transition-state theory on r2SCAN+rVV10 (no better than guessing on published processes) run on bare W(110) versus methylated amorphous SiO2 (a model of SiOCH), with 2.8 Si-CH3 and 1.4 OH per nm², initial uptake of bis(ethylcyclopentadienyl)ruthenium after the inhibitor 3-hexyne (100 Pa; a full layer wherever it stays), precursor at 10 Pa (remark: this method missed its lab check on sticking probabilities; first steps on ideal surfaces, not a film's selectivity; one patch of a glass that a learned potential made; the slab may have a lower form; this approach missed its lab check on selectivity; uptake on SiOCH may be too high; uptake on W(110) is rough) finished: log10 of the W(110)/SiOCH uptake rate ratio at 250 °C = 3.6, log10 of the W(110)/SiOCH uptake rate ratio at 350 °C = 2.1